Calculations on the reaction Cr* + 3 F* + 2 Sn(acac)2(g) → Cr vacancy + CrF(acac)2(g) + 2 SnF(acac)(g) at a top Cr atom (originally bonded to 5 F) on 5-coordinated surface site of CrF3 (01-12) (1.27 nm² slab cell) with r²SCAN+rVV10 (remark: this method missed its lab check on which materials etch; includes a rearrangement of the surface) yield an overall reaction energy per atom removed of 4.14 eV.